SOGGA11 gives trigonal In3Bi2 (P-3m1) (using the In3Sb2 cell parameters) an electronic density of states near the Fermi level (within about 0.2 eV) of 0.367 states/eV per atom.

HISS+SOC predicts that TaAgCu2 (P4/mmm) has an electronic density of states near the Fermi level (within about 0.2 eV) of 0.527 states/eV per atom and an average Fermi velocity of 5.217 10⁵ m/s.

r2SCAN+rVV10 gives cubic NiF3 (Pm-3m) (using the TiF3 cell parameters) (remark: doubtful) an electronic density of states near the Fermi level (within about 0.2 eV) of 1.195 states/eV per atom and a maximum local spin moment of 1.397 Bohr magnetons.

DFT-PBEsol predicts that rhombohedral Pb3Be2S5 (R-3m) has an electronic density of states near the Fermi level (within about 0.2 eV) of 0.137 states/eV per atom.